Computed values

When an Al substitutional on Co (Al_Co) in hafnium cobalt nickel silicide HfCoNiSi2 (space group #12) (1/6 substitution) is calculated with PBEsol, the density of states within about 0.4 eV of the Fermi energy is 0.547 states/eV per atom.

We ran PBEsol on silicon carbide (space group #4) and found that its density of states within about 0.4 eV of the Fermi energy is 0.163 states/eV per atom.